## Ba2SrAu3In9 (Fmm2)
MS-PBEl results
density of states within about 0.4 eV of the Fermi energy: 0.405 states/eV per atom